Simulation summary

## Cl4F2Rb2Sn (C2/m)
PET-MAD-S 1.6 (machine-learned potential) results
volume per atom: 26.6 Å³/atom

## AgSnSr (P63/mmc)
HSE06 results
remark: without LO-TO splitting
highest phonon wavenumber at q = 0 (without LO–TO splitting): 142 1/cm